Simulation summary

We ran PBEsol on tetragonal CuNb5 (P4/mmm, tetragonal) and found that its frequency of the lowest Γ-point optical mode (negative values denote imaginary frequencies) is 82.74 cm⁻¹.

We ran MACE-MPA-0 (machine-learned potential) on MgRu2P (Cmcm) and found that its frequency of the lowest Γ-point optical mode (negative values denote imaginary frequencies) is 117.7 cm⁻¹.

We ran SevenNet-0 (machine-learned potential) on hexagonal CuLa3PbS7 (P63, hexagonal) and found that its frequency of the lowest Γ-point optical mode (negative values denote imaginary frequencies) is 37.13 cm⁻¹.

When cubic Ag12In3Sn (Im-3m, cubic) is calculated with PET-OMAD-S (machine-learned potential), the frequency of the lowest Γ-point optical mode (negative values denote imaginary frequencies) is 58.81 cm⁻¹.

We ran vdW-DF-C09 on Cd2GeO4 (I4/mmm) and found that its frequency of the lowest Γ-point optical mode (negative values denote imaginary frequencies) is -116.0 cm⁻¹.

Experiment gives HfO2 (monoclinic, P21/c) a refractive index of 1.89 (film, at 630 nm, sputtered 180 min, 780 nm thick, spectrophotometry). Experiment gives HfO2 (phase not stated) an electronic permittivity of 4 (refractive index squared). We ran PBEsol on m-HfO2 and found that its frequency of the lowest Γ-point optical mode (negative values denote imaginary frequencies) is 118.3 cm⁻¹, its mean high-frequency relative permittivity is 4.892 and its orientationally averaged refractive index in the long-wavelength limit is 2.212.

We ran r²SCAN on rhombohedral CaLa2O6Rh (R-3, rhombohedral) and found that its frequency of the lowest Γ-point optical mode (negative values denote imaginary frequencies) is -971.3 cm⁻¹.

When trigonal Al2As3Bi3Ga4 (P3m1, trigonal) is calculated with SG4, the frequency of the lowest Γ-point optical mode (negative values denote imaginary frequencies) is 25.01 cm⁻¹.

When Ag2CdSiSTe3 (Cm) is calculated with PET-MAD-S 1.6 (machine-learned potential), the frequency of the lowest Γ-point optical mode (negative values denote imaginary frequencies) is 31.46 cm⁻¹.

We ran PET-OMat-S+D3(BJ) (machine-learned potential) on monoclinic H2I4LaY (C2/m, monoclinic) and found that its frequency of the lowest Γ-point optical mode (negative values denote imaginary frequencies) is 17.99 cm⁻¹.

When LaZrSbO6 (P312) is calculated with PBEsol, the frequency of the lowest Γ-point optical mode (negative values denote imaginary frequencies) is 90.15 cm⁻¹.

We ran PBEsol on trigonal Cd2S2SeZn (P3m1, trigonal) (at 3 GPa) and found that its frequency of the lowest Γ-point optical mode (negative values denote imaginary frequencies) is 30.18 cm⁻¹.

When trigonal AgAlCo (P3m1, trigonal) is calculated with PBEsol, the frequency of the lowest Γ-point optical mode (negative values denote imaginary frequencies) is 49.91 cm⁻¹.

When orthorhombic NiRh5 (Cmmm, orthorhombic) is calculated with SevenNet-0 (machine-learned potential), the frequency of the lowest Γ-point optical mode (negative values denote imaginary frequencies) is 118.9 cm⁻¹.

When orthorhombic IrLaPd (Imma, orthorhombic) is calculated with PET-MAD-S 1.6 (machine-learned potential), the frequency of the lowest Γ-point optical mode (negative values denote imaginary frequencies) is 41.69 cm⁻¹.

When trigonal MgPb5SeTe5 (P3m1, trigonal) is calculated with PET-OMAD-S (machine-learned potential), the frequency of the lowest Γ-point optical mode (negative values denote imaginary frequencies) is 26.33 cm⁻¹.

We ran MACE-MPA-0 (machine-learned potential) on trigonal C4Nb2TiW (P3m1, trigonal) and found that its frequency of the lowest Γ-point optical mode (negative values denote imaginary frequencies) is 90.30 cm⁻¹.

When Hf3SiO (Cmcm) is calculated with MACE-MPA-0 (machine-learned potential), the frequency of the lowest Γ-point optical mode (negative values denote imaginary frequencies) is 68.58 cm⁻¹.

We ran PBEsol on orthorhombic Au2MgY (Amm2, orthorhombic) and found that its frequency of the lowest Γ-point optical mode (negative values denote imaginary frequencies) is 61.41 cm⁻¹.

When tetragonal Co2Ni5Sn (I4/mmm, tetragonal) is calculated with PBEsol, the frequency of the lowest Γ-point optical mode (negative values denote imaginary frequencies) is 120.6 cm⁻¹.

When cubic CrIr7 (Fm-3m, cubic) is calculated with LDA, the frequency of the lowest Γ-point optical mode (negative values denote imaginary frequencies) is 88.12 cm⁻¹.

We ran PET-MAD-S 1.6 (machine-learned potential) on Ba2ZnTeO6 (R-3m) and found that its frequency of the lowest Γ-point optical mode (negative values denote imaginary frequencies) is -48.93 cm⁻¹.

We ran HSE06 on Zr2ZnAl (Pmmm) and found that its frequency of the lowest Γ-point optical mode (negative values denote imaginary frequencies) is 119.4 cm⁻¹.

We ran r²SCAN on Co2NiRuAl4 (Pmm2) and found that its frequency of the lowest Γ-point optical mode (negative values denote imaginary frequencies) is 141.0 cm⁻¹.